{"formula": "BN", "sg": "F-43m", "case": "coherent twin boundary on (111), a rotation twin, with 2×10²⁰ free holes per cm³", "xc": "HSE06 on r2SCAN geometries", "remark": "not checked against measurements; the cell has little or no gap", "planar fault energy [mJ/m²]": 94.5}
{"formula": "N2O/freestanding 1L-MoS2 with V_S in the top S plane at a concentration of 1 per 16 sites of that plane", "case": "molecular adsorption, coverage 0.72 nm⁻²", "xc": "r2SCAN+rVV10", "remark": "at best metastable, as a reacted form is lower in r2SCAN+rVV10", "length of the shortest adsorbate-to-surface N-Mo bond [Å]": 2.10, "largest change in N-N bond length on adsorption [Å]": 0.341, "largest change in N–O bond distance upon adsorption [Å]": -0.004}
{"formula": "GaAs", "sg": "F-43m", "case": "Ni_i at the 30° As-core Shockley partial, Burgers vector 1/6⟨112⟩, line along ⟨110⟩, glide plane (111), core structure: glide set, with its core atoms paired along the line, one defect per 16.0 Å of line", "xc": "r²SCAN", "remark": "not checked against measurements; includes the potential of a charged line, which depends on the cell", "core-site defect level (0/-1) above bulk E_v [eV]": 0.22}
{"formula": "Si(100)-(2×1) with one OH and one H coadsorbed on each dimer in a non-alternating arrangement along the row", "case": "S atom (in CH4O2S, which has no bond to the surface; bonded to 2 O and C) of reacted MeSO3H (split into CH4O2S (with no bond to the surface) and O (on Si)), adsorbate coverage of 0.85 per nm²", "xc": "r2SCAN on r2SCAN+rVV10 geometries", "remark": "other products may be lower", "Bader effective charge of sulfur in the ground state [e]": 1.86, "QTAIM charge of S in the presence of the core hole, including the hole's charge [e]": 1.39, "Bader electrons gained by the adsorbate upon core-hole creation (overestimates the charge transfer)": 0.13}
{"formula": "reaction C2H4* → 2 CH2* on Ni-terminated δ-Ni2Si(100) (axes b < a < c)", "xc": "harmonic transition-state theory on r2SCAN+rVV10//rev-vdW-DF2", "remark": "the same calculation in rev-vdW-DF2 missed its lab check on barriers", "lg(k_fwd/s⁻¹) at 200 °C": -5.2, "lg(k_fwd/s⁻¹) at 300 °C": -2.2, "lg(k_fwd/s⁻¹) at 400 °C": -0.1, "base-10 logarithm of the per-site reverse rate constant in s⁻¹ at 300 °C and unit coverages": 5.9, "log10 of the probability of reaction per surface impingement from the gas at 300 °C": -5.3}
{"formula": "amorphous-phase In2O3", "case": "O atom (bonded to 3 In; 3.10 Å from the defect) at an O vacancy (charge +2; the missing O was bonded to 4 In; nearest metals In at 2.1 Å, In at 2.2 Å, In at 2.3 Å, In at 2.7 Å and In at 3.5 Å)", "xc": "HSE06 on r2SCAN geometries", "remark": "such values missed their lab check; a learned potential made the glass; the structure isn't a minimum in HSE06; includes a lasting rearrangement of the glass", "¹⁷O quadrupolar coupling constant C_Q [MHz]": 5.20}
{"formula": "amorphous In-Ga-Zn oxide (In:Ga:Zn = 4:1:1)", "case": "In atom (bonded to 5 O; 3.33 Å from the defect) at interstitial H (charge +1; as a hydroxyl; nearest metals Ga at 2.4 Å, In at 2.7 Å, In at 2.7 Å, Ga at 2.9 Å and Ga at 3.1 Å)", "xc": "LAK on r2SCAN geometries", "remark": "such values missed their lab check, which had only other elements; a learned potential made the glass", "C_Q (e²qQ/h) of ¹¹⁵In [MHz]": -158}
{"formula": "monoclinic HfO2", "case": "F_O–V_O center, defect charge +1, O sites with CN = 4 (host O–Hf 2.14–2.25 Å) and CN = 3 (host O–Hf 2.04–2.14 Å)", "xc": "r²SCAN", "net Bader charge of one oxygen atom located 3.0 Å from the centre of the defect [e]": -1.36, "net Bader charge of one oxygen atom located 3.1 Å from the centre of the defect [e]": -1.29, "net Bader charge of one oxygen atom located 3.4 Å from the centre of the defect [e]": -1.36, "net Bader charge of one oxygen atom located 3.5 Å from the centre of the defect [e]": -1.37, "net Bader charge of one hafnium atom located 3.5 Å from the centre of the defect [e]": 2.44, "net Bader charge of one oxygen atom located 3.6 Å from the centre of the defect [e]": -1.34}